crystal; symmetry; case; functional; remark; surface energy per unit area [J m⁻²]
cubic ordered Mg0.5Zn0.5Ag(110) surface; Fm-3m, #225; d_slab = 6.8 Å; HSE06 hybrid DFT; doubtful: it includes the strain energy of another functional's geometry; 0.9
RbLi2SbBr6; R-3; (11-20) surface, 10.3 Å film; r2SCAN meta-GGA; doubtful: it includes the strain energy of another functional's geometry; 0.2
orthorhombic Al2 Ga1 P3(110) surface; Cmc21, #36; d_slab = 7.6 Å; HSE06 hybrid DFT; -; 0.9
tetragonal Al1 Ca1 Mg1 Zn2(100) surface; I-4m2, #119; d_slab = 6.3 Å; HSE06 hybrid DFT; doubtful: it includes the strain energy of another functional's geometry; 0.9
Fe4Pd4Ni; I4/mmm; (001) surface, 5.4 Å film; EAM (force field); -; 1.7
orthorhombic Ta1 Ti3 W4(100) surface; Cmm2, #35; d_slab = 6.3 Å; DFT (PBEsol); -; 3.1
monoclinic Au1 Pd4 Sn1(110) surface; C2/m, #12; d_slab = 10.7 Å; r²SCAN+D3(BJ)+SOC; -; 1.9
orthorhombic Bi2 Ca1 In2 Sn1(010) surface; Pmc21, #26; d_slab = 10.7 Å; N12; doubtful: it includes the strain energy of another functional's geometry; 0.6
cubic Al2 B1 Ir6(111) surface; Fm-3m, #225; d_slab = 4.5 Å; PET-OMAD-S (machine-learned potential); -; 2.4
rhombohedral Au1 Bi6 Pd3 Sb2(0001) surface; R-3, #148; d_slab = 11.9 Å; DFT (PBEsol); -; 0.8
YVN2; P63/mmc; (11-20) surface, 4.6 Å film; DFT (PBEsol); -; 2.2
orthorhombic Rh1 Sb1(001) surface; Pnma, #62; d_slab = 15.8 Å; r2SCAN meta-GGA; -; 1.0
orthorhombic Cd2 O1 Se1(100) surface; Pnma, #62; d_slab = 12.0 Å; r²SCAN+D4; doubtful: it includes the strain energy of another functional's geometry; 0.6
tetragonal Au4 Pt1 Sc5(101) surface; P4/mmm, #123; d_slab = 6.6 Å; HSE06 hybrid DFT; doubtful: it includes the strain energy of another functional's geometry; 1.5
hexagonal Ti3Al (trititanium aluminide); P63/mmc, #194; (10-10) surface, d_slab = 9.9 Å; r2SCAN meta-GGA; -; 2.2
orthorhombic Cd2 Hg1 S2 Se1(010) surface; Imm2, #44; d_slab = 8.4 Å; PET-MAD-S 1.6 (machine-learned potential); -; 0.3
Co5Pt6Ni; Immm; (001) surface, 16.9 Å film; MACE-MPA-0 (machine-learned potential); -; 2.1
monoclinic Cd3 Mg1 S1 Se3(010) surface; Cm, #8; d_slab = 10.6 Å; r²SCAN+D3(BJ); doubtful: it includes the strain energy of another functional's geometry; 0.5
orthorhombic Ag1 Pd1 Sc1(010) surface; Cmcm, #63; d_slab = 13.7 Å; DFT (PBEsol); -; 1.8
tetragonal Ru1 Ta4(110) surface; I4/m, #87; d_slab = 10.2 Å; DFT (PBEsol); -; 3.4
Ag6Al; R-3; (0001) surface, 9.3 Å film; HISS; doubtful: it includes the strain energy of another functional's geometry; 0.9
tetragonal Co3 Si1(100) surface; I4/mmm, #139; d_slab = 7.1 Å; optB86b-vdW; doubtful: it includes the strain energy of another functional's geometry; 2.8
Fe2CoPd3; P4/mmm; (110) surface, 3.7 Å film; EAM (force field); -; 1.8
Rb2PdO2; Cmc21; (010) surface, 11.2 Å film; r2SCAN meta-GGA; -; 0.7